Calculated properties

Crystal & Space group & Case & Method & Remark & Binding energy of interstitial hydrogen to the vacancy excluding ZPE (positive for attraction) [eV] & Zero-point-corrected vacancy binding energy E_bind of interstitial H (ZPE from r2SCAN, positive when binding is favorable) [eV] \\
\hline
Si3Ti5 & P63/mcm, #193 & bound H–vacancy pair, with the vacancy on the Ti site,, the lowest of the inequivalent Ti sites, H next to 5 Ti & r2SCAN+rVV10 on rescaled r2SCAN geometries & not checked against measurements; includes the vacancy's move to another kind of site; a site further from the vacancy may bind it more & -0.48 & -0.50 \\
N6Ta5 & P63/mcm, #193 & bound H–vacancy pair, with the vacancy on the Ta site,, the lowest of the inequivalent Ta sites, H next to 1 N & RPBE on rescaled r2SCAN geometries & not checked against measurements; the real crystal is probably full of vacancies, unlike this ideal one; a site further from the vacancy may bind it more & 0.27 & 0.31 \\